First-principles data

## Hf3AlN in Cmcm, Pb substituting for Hf (14-fold site), 1 in 18
MS0 results
D(E) averaged from about 0.4 eV below to about 0.4 eV above EF: 0.523 states/eV per atom

## Ta5Si3 in Fmmm, copper at the silicon position (10-fold site), substituted fraction x = 1/12
HSE results
remark: doubtful: it includes the strain energy of another functional's geometry
ΔE_sub: 1.6 eV

## BaLa3In2 in Pmc21, Sn substituting for In (10-fold site), 1 in 8
r²SCAN results
lattice parameter a: 5.689 Å
b-axis lattice constant: 10.01 Å
unit cell dimension c: 7.302 Å
doped-site bond distance d_avg, averaged over the 10 nearest neighbours: 3.523 Å
ΔV/V (per-atom volumes): -0.471 %

## SrPtSbAs in Amm2
BEEF-vdW results
D(E) averaged from about 0.4 eV below to about 0.4 eV above EF: 0.370 states/eV per atom